Calculated properties

PET-MAD (a learned potential) predicts that the Si atom jump along Si(1+)–O–Si(4+) (across 8, θ(Si–O–Si) = 135°) in Si(110)/SiO2 interface model A at a strain of -0.1% has an energy of formation relative to the atom in the silicon crystal of 2.57 eV and an Em of 1.83 eV.
PET-MAD (a learned potential) predicts that Ge hopping along O-Si⁴⁺-O at a Si(110)/SiO2 interface, model D (around 28: Si-O-Si 158° and 135°) has an energy of formation relative to the atom in the silicon crystal of 4.66 eV and an Em of 0.112 eV.
PET-MAD (a learned potential) gives a single phosphorus atom migrating by the Si⁰–Si²⁺–O route at the thick model C Si(001)–SiO2 interface (no. 30, with Si–Si = 2.33 Å and Si–O–Si = 141°) an energy of formation relative to the atom in the silicon crystal of 2.90 eV and a net energy change on hopping of 0.638 eV.